Formula, System, Method, Remark, Result
amorphous oxide of In and Zn in the atomic ratio 1:1, "Zn atom (bonded to 4 O at 1.93 to 1.98 Å), no defects, quench #4", HSE06 on r2SCAN geometries, such values missed their lab check; a learned potential made the glass, C_Q(⁶⁷Zn) 18.7 MHz
amorphous In-Ga-Zn oxide (In:Ga:Zn = 1:2:1), "O atom (bonded to 1 In, 1 Ga and 1 Zn at 1.84 to 2.05 Å), defect-free, quenched sample 2", r2SCAN, such values missed their lab check; a learned potential made the glass, nuclear quadrupole coupling constant C_Q of ¹⁷O 5.61 MHz; quadrupole asymmetry parameter η 0.54
adsorbate-free W(110), "C atom (in C4F3; bonded to 2 C, and to 3 W of the surface) of reacted hexafluorobutadiene (split into 3 × F (on W) and C4F3 (on W)), adsorption density 0.88 nm⁻²", r2SCAN ΔSCF on r2SCAN+rVV10 geometries, not checked against measurements; other products may be lower, "core-level C 1s binding-energy shift (relative to C bonded to 2 C and F in gaseous C4F6, after adding the adsorbate-free surface's work function) -5.13 eV; initial-state part of the C 1s shift (relative to C bonded to 2 C and F in gaseous C4F6, after adding the adsorbate-free surface's work function) -1.40 eV; final-state (screening) part of the C 1s shift (relative to C bonded to 2 C and F in gaseous C4F6, after adding the adsorbate-free surface's work function) -3.73 eV"
"dried amorphous SiO2 surface with strained, exposed Si and a free OH density of 1.4 nm⁻²", "surface O atom (bonded to Si, and to O of the adsorbate; 0.5 Å below the adsorbate-free surface's top heavy atom) beside adsorbed atomic O, adsorption density 0.69 nm⁻²", r2SCAN ΔSCF on r2SCAN+rVV10 geometries, "its lab check passed, but had no case like this; one small patch, and a learned potential made the glass; the surface is metastable, as it has a lower form; a bond of the surface opens", initial-state component of the O 1s binding energy shift with respect to the substrate line 1.59 eV
interfacial C at coincident Mo(001)/TiN(001), "1 solute per 0.79 nm², 8:9 surface unit cell match, twist angle 45°, TiN strain -0.7% and -0.7%", r2SCAN, "not checked against measurements; an idealized interface, with no sites tried inside the TiN", "E_seg^FS, interstitial solute from bulk Mo to the Mo fracture surface (negative = bound) -2.78 eV"
bare α-Al2O3(0001), "C atom (bonded to H, 2 C and Pt, and to Al of the surface) of intact adsorbed Pt(MeCp)Me3, coverage 0.73 per nm²", r2SCAN+rVV10, -, r(C-H) 1.09 Å; minimum C–C bond length 1.45 Å; C-C bond length (max) 1.46 Å; r(C-Pt) 2.39 Å; adsorbate–surface C–Al bond length 2.20 Å; z coordinate relative to the highest non-hydrogen atom of the slab without adsorbate 2.5 Å
La in place of Hf paired with a vacancy of O at the 180° domain wall on (010) in polar orthorhombic (Pca21) HfO2, "with the tetragonal pattern reversed and the polar layers in register, which is locally Pbca, charge +1, defect at (0, 0, 0) and (0.25, -0.25, -0.25) of the non-polar parent's cell, 3-fold O site, one defect per 53 Å² of wall", r2SCAN+rVV10, "not checked against measurements; the defect's form is only metastable; uncorrected for its images' field, which can attract the wall; the defect changes its form as the wall passes", absolute energy difference between the two domains 0.315 eV
HNMe2 adsorbed on amorphous HfO2 with 6.7 OH per nm², "undissociated, 0.84 molecules/nm²", HSE06-D3//r2SCAN+rVV10, "not checked against measurements; one small patch, and a learned potential made the glass", "energy of adsorption, negative when adsorption is favorable -1.36 eV"
"p(2×2)-O/Ir(111) (0.25 ML, fcc hollow)", "Al atom (bonded to 2 C and Cl, and to O of the surface) of intact adsorbed AlMe2Cl, adsorption density 0.98 nm⁻²", PBEsol ΔSCF on r2SCAN+rVV10 geometries, "its lab check passed, but had no case like this; its calibration, in a metal, may not carry over; at best metastable, as a reacted form is lower", BE(Al 2p3/2) relative to the Fermi edge with single-line experimental calibration 72.52 eV
antiparallel bilayer of GaS with its upper layer shifted 5/6 of the cell's long diagonal from AbbA AccA stacking, "sites lettered from the bottom, anions in capitals, AbbA BaaB is at 1/3", r2SCAN+rVV10, not checked against measurements, energy relative to AbbA BaaB stacking 40.71 meV per unit cell; interlayer distance between facing atomic planes 3.541 Å
low-density amorphous InGaZnO4 (5.53 g/cm³), "Ga atom (with a share of the trapped electrons; neighbours O at 1.87, 1.88 and 1.92 Å; nearest metal Ga at 2.40 Å; 4.55 Å from the defect) at an O vacancy holding one H (charge -1; as H on metal; the missing O was bonded to 1 In and 2 Ga; nearest metals Ga at 1.6 Å, In at 2.1 Å, Ga at 2.5 Å, Zn at 3.4 Å and In at 3.5 Å)", LAK on r2SCAN geometries, "such values missed their lab check; a learned potential made the glass; metals trap two of the electrons, and in HSE06 such forms are almost never as stable as charge +1; includes a lasting rearrangement of the glass", ⁷¹Ga QCC (C_Q) -24.8 MHz; quadrupole asymmetry parameter η 0.58
"clean (010) face of orthorhombic NiSi (Pnma, shortest axis b)", "Al atom (in C4H10AlO; bonded to O and C, and to Ni and Si of the surface) of reacted AlMe2(OiPr) (split into C4H10AlO (on Ni and Si) and CH3 (on Si)), adsorption density 0.44 nm⁻²", r2SCAN+rVV10, "the thin slab distorts; the surface is metastable, as it has a lower form; other products may be lower", r(Al-O) 1.94 Å; r(Al-C) 1.97 Å; adsorbate–surface Al–Ni bond length 2.43 Å; adsorbate–surface Al–Si bond length 2.51 Å; z coordinate relative to the highest non-hydrogen atom of the slab without adsorbate 1.5 Å
(100) HfF4, "reaction Hf* + 4 F* + 4 Al(CH3)3(g) → Hf vacancy + Hf(CH3)4(g) + 4 AlF(CH3)2(g) at a top Hf atom (originally bonded to 6 F), cell area 1.52 nm²", r2SCAN+rVV10, this method missed its lab check on which materials etch, overall ΔE per removed atom 4.82 eV
an N vacancy near the interface of Si3N4 on the polar faces of Al0.25Ga0.75N, "5.8 Å into the Al0.25Ga0.75N from interface 2, the N face, (000-1), of Al0.25Ga0.75N against Si3N4, at a site bonded to 2 Al + 2 Ga", r2SCAN, one site in one model; the same calculation in HSE06 missed its lab check, "Et − Ev (+3/+2), Al0.25Ga0.75N 0.28 eV; Et − Ev (+2/+1), Al0.25Ga0.75N 0.39 eV"
Cu adatom on free-standing 1L 1H-MoSe2 with one top-face Se atom exchanged for O, -, rev-vdW-DF2 on r2SCAN+rVV10 geometries, not checked against measurements; the path crosses beside the opening, "permeation barrier through the sheet from the upper side, relative to the adsorption site where the atom lands 1.96 eV; Eb(bottom→top) through the sheet, referenced to the landing site 1.91 eV"
the reaction 2 RuCp2(g) + 3 SiH4(g) → Ru2Si3(s) + 2 CpH(g) + 5 C2H4(g), -, optB88-vdW//rev-vdW-DF2, "this method missed its lab check, putting depositions too far uphill", E_elec(products) − E_elec(reactants) -3.54 eV; Gibbs free energy of reaction at 200 °C and 1 bar partial pressure of each gas -4.84 eV; Gibbs free energy of reaction at 300 °C and 1 bar partial pressure of each gas -5.25 eV; Gibbs free energy of reaction at 400 °C and 1 bar partial pressure of each gas -5.64 eV
β-Si3N4(0001) with 6.0 NH2 and 6.0 NH per nm², "etch step (*N)2(*NH)Si(NH2) + H2O(g) → (*N)(*NH)Si(NH2)(OH) + *NH (H2O breaking the Si-N back bond (to *N)), 1.50 nm² cell", HSE06-D3(BJ)//r2SCAN+rVV10, r2SCAN+rVV10 missed its lab check on barriers; the saddle may be that of another motion, activation barrier relative to the adsorbed state 2.29 eV; transition-state energy relative to the separated reactants 1.85 eV; barrier height for the reverse reaction 0.84 eV
wurtzite Al0.67Sc0.33N with Ca on 2.08% of the cation sites and Ti on 2.08% of the cation sites, "stress-free, one quasi-random Al30Sc16TiCaN48 cell", PBEsol, not checked against measurements, cell length a 3.290 Å; cell length c 4.967 Å
clean Si(001)-(2×1) surface, "band of the Sb-H stretch of SbH2 bonded to Si (the higher in wavenumber of 2 such; one mode per cell) at the reacting site after the step SbH3(g) → SbH2* + H* (at the two atoms of one dimer (bare Si and bare Si)), simulation cell of 2.4 nm²", PBEsol, not checked against measurements; the product may have lower forms, IR band intensity per simulation cell (electric field along the surface normal) 2.9 km/mol
AlHCl* on Al/Ni-terminated NiAl(110), -, RPBE//rev-vdW-DF2, the same calculation in rev-vdW-DF2 missed its lab check, formation energy with respect to solid Al and gas-phase HCl -1.70 eV
gaseous AcOnBu⁻, "doublet, in loosely held pieces, anion of: butyl acetate", ωB97X-D3(BJ), the ion is at best metastable, partial charge per O atom (Hirshfeld) -0.41 e; Hirshfeld Nα − Nβ for each O atom 0.00
amorphous 1:3:6 indium-gallium-zinc oxide, "Zn atom (bonded to 4 O at 1.86 to 2.04 Å), no defects, quench #3", r2SCAN, "such values missed their lab check; a learned potential made the glass; the sign means little, as η is near 1", C_Q(⁶⁷Zn) 19.5 MHz; quadrupole asymmetry parameter η 0.90
"Al/TiN(111) (single adatom, 1 ML NH adsorbed at next-layer N sites)", -, transition-state theory on r2SCAN+rVV10, this method missed its lab check on barriers; an idealized termination, site-to-site jump frequency per path along the easiest direction at 25 °C 3.1 s⁻¹; site-to-site jump frequency per path along the easiest direction at 100 °C 930 s⁻¹; site-to-site jump frequency per path along the easiest direction at 250 °C 620000 s⁻¹; site-to-site jump frequency per path along the easiest direction at 400 °C 2.3e+07 s⁻¹
wurtzite CoO(0001) with 5.7 bridging OH per nm² (a model of native cobalt oxide), "reaction [C4H9S]* + Ru(EtCp)2 → EtCp* + [C4H9S]Ru(EtCp) (Ru(EtCp)2 = bis(ethylcyclopentadienyl)ruthenium) at a full inhibitor layer of butanethiol (bound by BuSH + OH* → C4H9S* + H2O; 5.7 per nm²), less one molecule per cell,, 10 Pa gas pressure, 1.40 nm² cell", transition-state theory on optB88-vdW//r2SCAN+rVV10, "not checked against measurements; from a constrained structure, not a true saddle; its electronic state is in doubt; the final products' energy is unknown; this method nearly closes the oxide's gap; with estimated vibrations", "log10 of net reaction events per site per second at 150 °C, disregarding competing reactions -66.4; log10 of net reaction events per site per second at 250 °C, disregarding competing reactions -53.9; log10 of net reaction events per site per second at 350 °C, disregarding competing reactions -45.4"